compound & space group & case & theory & remark & result \\
\hline
silanol-terminated SiO2 (α-cristobalite, (101) face) with 4.9 single ≡Si–OH sites per nm² & - & O atom (in Cl2HO3Si; bonded to 2 O) of the adsorbed product of the step O-SiHCl2* + O3 → O-SiCl2(OOOH)* (earlier: SiHCl3 binds at O-H and loses Cl as HCl), adsorption density 0.61 nm⁻² & r2SCAN ΔSCF on r2SCAN+rVV10 geometries & its lab check passed, but had no case like this; the product may have lower forms; less sure, as electrons probably drifted into a level that the hole pulls down & core-level O 1s binding energy (from the vacuum level of the adsorbate-free surface, calibrated to one measured line) 541.13 eV; core-level O 1s binding-energy shift (relative to the substrate's own line) 3.16 eV; final-state (screening) part of the O 1s shift (relative to the substrate's own line) -0.24 eV \\
monoclinic HfO2 & P21/c & In on Hf's site next to Ta on Hf's site, charge +1, spin 1/2, about C1 symmetry, nucleus: Ta with 7 O at 1.93 to 2.25 Å, part of the defect, 3.71 Å from the atom with the most spin & DD-PBE0 on HSE06 geometries & - & net spin on the atom (in its Voronoi cell) -0.001 electrons \\
the reaction MoOCl4* → MoCl4* + O* on Mo/Si-terminated tetragonal MoSi2(110) & - & - & harmonic transition-state theory on RPBE//rev-vdW-DF2 & it probably has a faster way to split & log10 of the forward rate constant in s⁻¹ (200 °C) 4.4; log10 of the forward rate constant in s⁻¹ (300 °C) 5.9; log10 of the forward rate constant in s⁻¹ (400 °C) 6.9; log10 of the backward rate constant in s⁻¹ (300 °C, per site at unit coverages) 0.1; log10 of the reaction probability per collision from the gas (300 °C) 0.0 \\
dissociation of adsorbed Si2Cl6 into 2 adsorbed SiCl3 on the Si-terminated NiSi2(111) surface precovered with 15.6 Ni per nm² & - & in-plane cell area 1.15 nm² & optB88-vdW//rev-vdW-DF2 & not checked against measurements & reaction energy (each species adsorbed separately) -2.35 eV \\
Si & Fd-3m & As on Si's site at the 90° Shockley partial, Burgers vector 1/6⟨112⟩, line along ⟨110⟩, glide plane (111), core structure: glide set, with the single-period reconstruction, one defect per 15.4 Å of line & r²SCAN & - & distance from As to its nearest atom (in the bulk, charge +1) 2.42 Å; Löwdin charge of As (in the bulk, charge +1) 0.04 e \\
reaction 2 WOCl4(g) + 3/2 Si2H6(g) → W(s) + WO2Cl2(g) + 3 SiCl2(g) + 9/2 H2(g) & - & - & RPBE//rev-vdW-DF2 & this method missed its lab check, putting depositions too far uphill & electronic reaction energy 1.02 eV; reaction free energy with each gas at 1 bar (200 °C) -2.47 eV; reaction free energy with each gas at 1 bar (300 °C) -3.12 eV; reaction free energy with each gas at 1 bar (400 °C) -3.78 eV \\
amorphous Ga-Zn-O with Ga:Zn = 1:2 & - & Ga atom (neighbours O at 1.82, 1.83 and 1.85 Å; H at 1.71 Å; nearest metal Zn at 3.07 Å; 1.71 Å from the defect) at an O vacancy holding one H (charge +1; as H on metal; the missing O was bonded to 3 Ga; nearest metals Ga at 1.8 Å, Ga at 1.9 Å, Ga at 2.5 Å, Zn at 3.4 Å and Zn at 3.6 Å) & HSE06 on r2SCAN geometries & such values missed their lab check; a learned potential made the glass; includes a lasting rearrangement of the glass & quadrupole coupling C_Q of ⁷¹Ga 23.9 MHz; field-gradient asymmetry η 0.58 \\
rutile (TiO2) & - & cobalt replacing titanium (Co_Ti), charge 0, spin 1/2, about C1 symmetry, nucleus: O with 2 Ti at 1.87 to 2.07 Å and 1 Co at 1.89 Å, 1.89 Å from the atom with the most spin & DD-PBE0 on HSE06 geometries & a lower, rearranged state exists & isotropic ¹⁷O hyperfine coupling a -1.92 MHz; axial ¹⁷O hyperfine coupling b (A∥ = a + 2b) 5.67 MHz; quadrupole coupling eQVzz/h of ¹⁷O -5.50 MHz; net spin on the atom (in its Voronoi cell) 0.003 electrons \\